DFT results

At the r2SCAN+U level, the VTi₂Sr₃O₉ (110) surface in C2/m (top layer half a plane of O, then SrTiO, from the bulk band edges) shows an electron affinity of 4.71 eV.
According to HSE06, the AlAgTeSe (110) surface in Cc (top layer Ag, then Te and Ag, from the bulk band edges) has an electron affinity of 3.54 eV.
According to r2SCAN+rVV10, the (111) surface of K2PtBr4 in P4/mmm (ending in Br over K2PtBr2, from the bulk band edges) has an electron affinity of 4.19 eV.
At the HSE06 level, the Ti₂ThO₆ (111) surface in C2/c (top layer O, then O and TiO₂, from the bulk band edges) shows an electron affinity of 3.09 eV.
At the r2SCAN+U level, the MnNiBi₂O₆ (111) surface in C2/c (top layer O (out of Bi₂O₂), then Bi₂O (out of Bi₂O₂) and O, from the bulk band edges) shows an electron affinity of 3.81 eV.
At the HSE06 level, the Ag₃PO₄ (110) surface in I4̄2m (top layer half a plane of Ag, then O, from the bulk band edges) shows an electron affinity of 5.55 eV.
According to r2SCAN, the (110) surface of Ag2SiS3 in Cmc21 (ending in 2 S over Si, from the bulk band edges) has an electron affinity of 4.20 eV.
According to HSE06, the CuEuTeF (101) surface in P4/nmm (top layer Te, then CuF, from the bulk band edges) has an electron affinity of 2.61 eV.
According to r2SCAN+rVV10, the HgCu₂SiTe₃Se (110) surface in Cm (top layer half a plane of Hg, then Te, Cu and Se, from the bulk band edges) has an electron affinity of 4.31 eV.
At the r2SCAN level, the (100) surface of TaON in C2/m (ending in N over Ta, from the bulk band edges) shows an electron affinity of 4.42 eV.
According to r2SCAN, the alpha-UNa₂O₄ (100) surface (top layer O, then O and Na, from the bulk band edges) has an electron affinity of 4.07 eV.
At the r2SCAN level, the scheelite VGdO₄ (001) surface (top layer 2 O, then GdV, from the bulk band edges) shows an electron affinity of 4.24 eV.
At the HSE06 level, the Hf₃Ba₂O₈ (110) surface in C2/m (top layer O, then O and Ba, from the bulk band edges) shows an electron affinity of 0.50 eV.
At the HSE06 level, the Ce(HCO₂)₃ (112̄0) surface in R3m (top layer O, then H, C and O, from the bulk band edges) shows an electron affinity of 1.81 eV.
At the r2SCAN+rVV10 level, the SnMnCs₂Te₄ (010) surface in Fddd (top layer 2 Te, then Cs₂MnSn, from the bulk band edges) shows an electron affinity of 3.92 eV.
According to r2SCAN, the (100) surface of BaGa2O3S in Imm2 (ending in Ba2O2 over Ga2S, from the bulk band edges) has an electron affinity of 1.03 eV.
At the HSE06 level, the (100) surface of Ca5Si2O8(CO3) in P21/c (ending in O over C, from the bulk band edges) shows an electron affinity of 1.03 eV.
According to r2SCAN, the SnZn₂GeN₄ (010) surface in Pmn2₁ (top layer Zn₂N₂, then SnGeN, from the bulk band edges) has an electron affinity of 4.53 eV.
At the HSE06 level, the (01-12) surface of alpha-quartz-type GaAsO4 in P3121 (ending in O over O, from the bulk band edges) shows an electron affinity of 4.19 eV.
According to r2SCAN, the AgHfO₅P (110) surface in C2/c (top layer Ag (out of AgP), then O, P (out of AgP) and O, from the bulk band edges) has an electron affinity of 2.94 eV.
At the HSE06 level, the (100) surface of KMnO4 in Pnma (ending in O over Mn, 2 O and KO, from the bulk band edges) shows an electron affinity of 6.08 eV.
At the HSE06 level, the rock-salt MnSe (210) surface (top layer MnSe, then MnSe, from the bulk band edges) shows an electron affinity of 2.78 eV.
According to HSE06, the AlGaCu₂O₄ (101̄1) surface in P3̄m1 (top layer half a plane of Ga, then O, from the bulk band edges) has an electron affinity of 1.87 eV.
At the r2SCAN level, the BeGeAsP (001) surface in I2₁2₁2₁ (top layer half a plane of As, then BeGe, from the bulk band edges) shows an electron affinity of 4.51 eV.
According to HSE06, the Ta₂Sm₂O₇Cl₂ (100) surface in C2/m (top layer Cl (out of OCl), then Sm, O (out of OCl) and O, from the bulk band edges) (remark: 4f levels left out) has an electron affinity of 4.10 eV.
At the HSE06 level, the (010) surface of In2Se3 in Cc (ending in InSe2 over Se, from the bulk band edges) shows an electron affinity of 4.39 eV. In experiments on In2Se3 (α), the electron affinity is 3.6 eV (nanostructure, 57 nm thick nanosheet).
According to HSE06, the (11-20) surface of La2CoFeO6 in R-3 (ending in 2 O over O, from the bulk band edges) has an electron affinity of 3.63 eV.
According to r2SCAN+rVV10, the (11-1) surface of Cs3NpO2Cl4 in C2/c (ending in Cs2Cl over 2 Cl, from the bulk band edges) has an electron affinity of 2.49 eV.
According to HSE06, the CaMnB₂O₆ (101̄4) surface in R3̄ (top layer O, then O and B, from the bulk band edges) has an electron affinity of 4.54 eV.
At the r2SCAN+U level, the VSnO₄ (110) surface in Cmmm (top layer O, then V, from the bulk band edges) shows an electron affinity of 5.70 eV.
At the r2SCAN level, the (001) surface of AgTiF6 in P-1 (ending in half a plane of Ag over 2 F, from the bulk band edges) shows an electron affinity of 8.23 eV.
According to HSE06, the (10-1) surface of Na2Mn(NH2)4 in P21/c (ending in H over H and Mn, from the bulk band edges) has an electron affinity of 1.06 eV.